Formula, Functional, Remark, Result
Pbcn W2C(111) on Fm-3m Cu(100), r²SCAN+rVV10, -, separation work 3.83 J m-2; shortest distance across the interface 2.07 Å; Φ(W2C) − Φ(Cu) -0.249 eV
HfSSe on PtSeTe, HSE06 with r²SCAN's spin-orbit shift, "unreliable, as it has next to no gap", calculated band gap Eg of PtSeTe 1.13 eV; calculated band gap Eg of HfSSe 1.41 eV
amorphous Al0.9Sc0.1O1.5 on 4H-SiC, r²SCAN with hybrid band edges, a learned potential made the glass, ΔEv (barrier for holes from 4H-SiC into Al0.9Sc0.1O1.5) 2.75 eV
Cu3VS4 (110) (P-43m)/CuInS2 (110) (I-42d), r²SCAN+rVV10 with HSE06 band edges, -, barrier height for holes going from Cu3VS4 to CuInS2 0.204 eV; barrier height for electrons going from CuInS2 to Cu3VS4 1.02 eV